CaAsH (#11)
functional: rSCAN
ΔH_f: -0.83 eV per atom